DFT (PBEsol) gives AsTaO4 (Cmmm) a volume of 12.0 Å³/atom.
HSE06@PBE predicts that cubic Cs₂PdF₆ (Fm-3m) has a computed smallest direct gap of 4.613 eV.
rev-vdW-DF2 predicts that orthorhombic molybdic oxide (Cmcm) (under uniaxial strain of +2.4% in the [001] direction) has an energy relative to the unstrained cell of 6.005 meV/atom and a uniaxial stress, positive in tension of 6.477 GPa.
MACE-MPA-0 (machine-learned potential) gives tetragonal Ni₉Al₃C (P4/mmm) (P = 3 GPa) a volume of 10.9 Å³/atom.
HSE06@PBE predicts that trigonal InGa₃Se₃S (P3m1) (-2.4% biaxial strain parallel to (0001)) has a computed band gap of 1.99 eV.
r2SCAN meta-GGA predicts that La2YAlO6 (P-6m2) (remark: doubtful) has a hole mass (harmonic mean over directions) of 2.353 m_e.
DFT (PBE) gives Tb2Ni12Si7 (P-6) a lattice constant a of 9.197 Å and a lattice constant c of 3.685 Å.
MACE-MPA-0 (machine-learned potential) predicts that monoclinic GeSn₂N₄ (Pm) has a shear modulus (Hill average) of 35.95 GPa, a Young's modulus (Hill average) of 98.72 GPa, a Poisson's ratio (Hill average) of 0.373, a Vickers hardness (empirical estimate) of 5.428 GPa, a longitudinal speed of sound in a polycrystal of 5.650 km/s and a transverse speed of sound in a polycrystal of 2.542 km/s.
vdW-DF predicts that cubic HgTaO₃ (Pm-3m) has an energy of formation of -2.25 eV/atom.
PBE+D3(BJ) predicts that rhombohedral ordered In₀.₅Ga₀.₅S (R3m) (-2% biaxial strain parallel to (0001)) has a lattice constant a of 3.648 Å, a lattice constant c of 23.91 Å, a density of 4.495 g/cm³, a mean distance to the nearest neighbour of 2.423 Å, a shortest distance from Ga to its first shell of neighbours of 2.357 Å and a longest distance from Ga to its first shell of neighbours of 2.622 Å.
DFT (PBEsol) predicts that orthorhombic Ga₃RuC₄ (Immm) has a density of states within about 0.2 eV of the Fermi level of 0.175 states/eV per atom.
DFT (PBEsol) predicts that SnSi2CGe2 (I-4m2) (+1.6% biaxial strain in the (001) plane, other dimensions held) has a computed band gap of 0.00 eV.